| crystal | space group | theory | energy separation ΔE to the next valence band [eV] |
|---|---|---|---|
| LaHBrCl | R3m | r2SCAN+rVV10 | 0.56 |
| monoclinic Bi3GaSb2O11 | Pc | r²SCAN | 0.00 |
| DyWB4 | Pbam | r²SCAN | 0.00 |
| orthorhombic Rb2ZrS4 | Pbca | r2SCAN+rVV10 | 0.00 |
| Tl3YAc2S6 | C2/m | r2SCAN+rVV10 | 0.98 |
| SrAcTcN4 | P21/m | r²SCAN | 0.00 |
| orthorhombic BaSrMgSb2 | Cmc21 | r2SCAN+rVV10 | 0.10 |
| tetragonal K3OBr | P4/mbm | r2SCAN+rVV10 | 0.00 |
| orthorhombic K2ZnSi4O10 | P212121 | r²SCAN | 0.00 |
| monoclinic PbBiF7 | P21 | r²SCAN | 1.32 |
| CaMgPBr | R-3m | r2SCAN+rVV10 | 0.00 |
| orthorhombic MgGaF5 | C2221 | r²SCAN | 0.00 |